We ran MACE-MPA-0 (machine-learned potential) on BRh4Sc2Zn2 (I4/mmm, No. 139) (remark: without LO-TO splitting) and found that its highest optical phonon frequency at Γ is 520 cm⁻¹.

When Ag3RuF7 (Cm) is calculated with B3LYP, the net magnetization is 0.18 μ_B/atom.

We ran PBEsol on ZnTi2O4 (Fd-3m) (+1% biaxial strain in the (111) plane) and found that its density of states N(E) averaged over approximately E_F ± 0.4 eV is 0.558 states/eV per atom, its E(ε) − E(0) is 1.389 meV/atom and its mean in-plane stress σ_∥ (positive = tensile) is 2.323 GPa.

We ran PBEsol on AgCd2InSe4 (I-42m, No. 121) and found that its bulk modulus B_0 is 53 GPa.